First-principles data

CuMoO4 in C2/c by HISS -> calculated VBM–CBM gap 3.41 eV
CoMnGe in I4mm, no. 107 by PBEsol -> ρ 8.874 g/cm3, nearest-neighbor distance averaged over all atoms 2.439 Å, unit-cell edge length a 2.815 Å, mean distance between the manganese site and the 14 closest atoms 2.649 Å
MoBaS4 in I4_1/a, no. 88, (001) in-plane biaxial strain of +1.6% by HSE06 -> unit-cell edge length a 6.560 Å, c lattice constant 16.20 Å, ρ 3.445 g/cm3, nearest-neighbor distance averaged over all atoms 2.361 Å, minimum first-shell distance around S 2.176 Å, d_max from S to its first coordination shell 2.176 Å
CuLaSe3 in R-3c, no. 167 by v2-sregTM -> electronic DOS in a window of about ±0.4 eV centered on the Fermi energy 0.405 states/eV per atom
BiCuO2 in P6_3/mmc, no. 194 by MACE-MPA-0 (machine-learned potential) -> formation energy from the elements -1.00 eV atom⁻¹
Cd2Ge2PAs3 in C2 by M06 -> calculated direct band gap 1.169 eV
PtNb in P2/m, no. 10 by r2SCAN -> volume 16.2 Å3/atom
Mo2W3Al3 in Cmm2, no. 35 by MACE-MPA-0 (machine-learned potential) -> volume 15.6 Å3/atom
MoCr4Nb2Ta in Pmmm, no. 47 by PBEsol -> electronic DOS in a window of about ±0.2 eV centered on the Fermi energy 0.654 states/eV per atom, Voigt–Reuss–Hill shear modulus 86.63 GPa, Hill-averaged Young's modulus 231.0 GPa, Voigt-Reuss-Hill Poisson ratio ν_VRH 0.333, polycrystalline longitudinal sound velocity 5.929 km/s, polycrystalline transverse sound velocity 2.965 km/s
HfWSiGe in P21/m by optB88-vdW -> electronic DOS in a window of about ±0.2 eV centered on the Fermi energy 0.470 states/eV per atom
MgAg2ZrSe4 in I-4, +2.4% biaxial strain in the (001) plane by HSE06 -> volume 28.0 Å3/atom
Zn5Mg2S5Se2 in Cm, no. 8 by PET-OMat-S (machine-learned potential) -> lowest optical-branch frequency at the BZ center (negative for an imaginary mode) 58.78 1/cm